Within rev-vdW-DF2, the conversion of surface-bound MoF₅ and AlH₃ into surface-bound AlH₃F and MoF₄ on Mo(110) (remark: a reactant or product has no intact minimum; further bonds break past the saddle) is found to have a dTS(Mo-F), breaking bond of 2.43 Å, a forming F-Al bond distance at the TS of 2.72 Å, a magnitude of the TS imaginary frequency with the slab atoms held fixed of 77 cm^-1, a net atomic Bader charges summed over the adsorbate in the transition state of -2.01 e and a zero-point energy correction to the forward activation energy of -0.02 eV.